DFT results

At the LDA level, a (100)-oriented Pb5Se3Te2 surface in C2/m, monoclinic (12.7 Å thick layer) (remark: doubtful: it includes the strain energy of another functional's geometry) shows a surface energy of 0.5 J m-2.
According to r²SCAN, the (110) surface plane of vanadium sulfide (V5S4) in I4/m, tetragonal (12.5 Å thick layer) (remark: doubtful: it includes the strain energy of another functional's geometry) has a surface energy of 1.0 J m-2.
At the PBE level, the (010) surface of Li2HfO3 in C2/c (4.5 Å film) (remark: doubtful: it includes the strain energy of another functional's geometry) shows a surface energy of 2.8 J m-2.
At the PBEsol level, a (110)-oriented CsCl-type MgAu surface (18.7 Å thick layer) (remark: doubtful: it includes the strain energy of another functional's geometry) shows a surface energy of 1.0 J m-2.
According to PBEsol, a (110)-oriented Si2CGe surface in I-42d, tetragonal (5.3 Å thick layer) has a surface energy of 1.5 J m-2.
At the PBE level, a (11-20)-oriented CSi3 surface in R3m, rhombohedral (6.8 Å thick layer) shows a surface energy of 0.9 J m-2.
At the PBE level, the (110) surface of LaB5P in P4mm (5.9 Å film) shows a surface energy of 1.9 J m-2.
At the PBE level, a (11-20)-oriented delafossite LaCuO2 surface in R-3m, rhombohedral (3.9 Å thick layer) shows a surface energy of 0.6 J m-2.
At the PBE level, the (110) surface plane of Ti-Co-Ni-Al compound TiCoNiAl in P4mm, tetragonal (4.1 Å thick layer) (remark: doubtful: it includes the strain energy of another functional's geometry) shows a surface energy of 1.8 J m-2.
At the RPBE level, the (100) surface plane of vanadium dioxide(R) (9.1 Å thick layer) (remark: doubtful: it includes the strain energy of another functional's geometry) shows a surface energy of 0.3 J m-2.
According to rSCAN, the (11-20) surface plane of rubidium potassium chloride (RbKCl2) in R-3m, rhombohedral (11.3 Å thick layer) (remark: doubtful: it includes the strain energy of another functional's geometry) has a surface energy of 0.3 J m-2.
At the PET-OMAD-S (machine-learned potential) level, the (11-20) surface plane of copper silver bromide (CuAgBr2) in R3m, rhombohedral (8.1 Å thick layer) shows a surface energy of 0.1 J m-2.